First-principles data

Within LDA, the (11-20) face of InSbO3 (R3m, No. 160) (11.9 Å film) (remark: doubtful: the cells may differ in a second way, such as a distortion that only some of them made, so their differences needn't come from the stated change) is found to have an electron affinity χ of 4.39 eV.
Within r2SCAN, CdHgZnTe3 (P3m1, No. 156) is found to have a calculated widest DOS gap near the Fermi level E_F of 0.497 eV and a calculated gap between the highest occupied and lowest unoccupied levels of 0.497 eV.
The (100) surface of CaRh2Ge2 (I4/mmm) (6.2 Å film) was studied in LDA, where its density of states within about 0.2 eV of the Fermi energy equals 0.613 states/eV per atom.
A thin (001)-oriented layer of NdTe (about 10 Å thick, with Mn for the outermost Nd) was studied in PBEsol+SOC (remark: doubtful), where its density of states within about 0.2 eV of the Fermi energy equals 1.881 states/eV per atom.
Hf substituting for Zr (14-fold site) in Zr3Sb4 (I4/mmm) (1 in 15) was studied in mBEEF, where its density of states within about 0.4 eV of the Fermi energy equals 0.498 states/eV per atom.
Within PBEsol, Rb2TcCl2Br4 (I4/mmm, No. 139) (remark: without LO-TO splitting) is found to have a highest-frequency Γ mode without LO–TO splitting of 318 1/cm.
Within HSE06, the (101) surface of V3Rh2 (I4/mmm) (8.6 Å film) is found to have a density of states within about 0.2 eV of the Fermi energy of 0.537 states/eV per atom.
Within r2SCAN, neutral antisite Zn on the Mg sublattice (ZnMg) in MgAg5Zn2 (I4/mcm, No. 140) (32-atom cell) is found to have a density of states within about 0.4 eV of the Fermi energy of 0.259 states/eV per atom.
The (10-11) surface of RuPt (R-3m) (9.3 Å film) was studied in r²SCAN+SOC (remark: doubtful: it includes the strain energy of another functional's geometry), where its γ_surf equals 2.37 J/m².
Within SevenNet-0 (machine-learned potential), Mg2Sc2Pt3 (R-3m) is found to have a lowest optical phonon frequency at Γ (imaginary shown as negative) of 55.47 1/cm.
Bi substituting for Sb (site 3 of 4) in HgGa4Sb4Te (R3m) (1 in 16) was studied in r2SCAN, where its calculated gap between the highest occupied and lowest unoccupied levels equals 0.034 eV.
The (101) surface of bct Sn (I4/mmm) (7.7 Å film) was studied in HSE06 (remark: doubtful: it includes the strain energy of another functional's geometry), where its γ_surf equals 0.34 J/m². In the lab, Sn (I41/amd) shows a mean surface energy of 0.68 J/m² (polycrystal).
Within r2SCAN, the (10-10) face of Pb2CdSe2Te (P-3m1, No. 164) (11.1 Å film) is found to have an electron affinity χ of 4.15 eV.
A neutral O monovacancy (VO) in Sr3InO (Pm-3m, No. 221) (40-atom cell) was studied in HSE06, where its density of states within about 0.4 eV of the Fermi energy equals 0.561 states/eV per atom.
Within r2SCAN, the (110) face of SrLaAu3 (Cmcm, No. 63) (7.9 Å film) is found to have a density of states within about 0.2 eV of the Fermi energy of 0.575 states/eV per atom.
Within PET-OMAD-S (machine-learned potential), a Sn dopant on an As site (SnAs) (next to 4 Ga) in InGaAsSb (P-4m2, No. 115) (1 in 8) is found to have a ΔE_sub of 0.78 eV.
Within HSEsol, an As dopant on a P site (AsP) in LaTiPO (P4/nmm, No. 129) (1 in 8) is found to have a density of states within about 0.4 eV of the Fermi energy of 0.328 states/eV per atom.
Within r2SCAN, MgInGaO4 (Imma, No. 74) is found to have a unit-cell edge length a of 6.032 angstrom, a unit-cell edge length b of 6.147 angstrom and a c-axis lattice parameter of 8.548 angstrom.
The (100) face of CeRh2Ge2 (I4/mmm, No. 139) (4.1 Å film) was studied in HSE06 (remark: doubtful), where its spin polarisation of the electronic states near the Fermi level equals -3.09 % and its largest local spin magnetic moment μ_spin equals 0.974 μ_B.
The (11-20) surface of BaCa2Br6 (P-31m) (7.4 Å film) was studied in PBEsol, where its calculated E_g equals 4.46 eV.
The (100) face of GaAl3BAs5 (Imm2, No. 44) (7.7 Å film) was studied in HSE06, where its calculated E_g equals 1.10 eV.
Hf2Ti4In3 (C2/m, No. 12) was studied in PBEsol, where its volume equals 19.1 Å3/atom.
Within PBEsol, the (110) surface of W2IrPt (P4/mmm) (5.8 Å film) (remark: doubtful) is found to have a density of states within about 0.2 eV of the Fermi energy of 1.037 states/eV per atom.
A Re dopant on a Mo site (ReMo) in TaMoNiAl (F-43m, No. 216) (12.5% Re) was studied in HSE06, where its density of states within about 0.4 eV of the Fermi energy equals 0.255 states/eV per atom.